DFT results

Within r²SCAN, tetragonal LaRuSn [P4/nmm, no. 129] is found to have a total magnetic moment per atom of 0.00 μB per atom.

Within HSE06+D3, tetragonal MgGa₂Se₄ [I4̄2m, no. 121] is found to have a ΔEf of -0.90 eV per atom.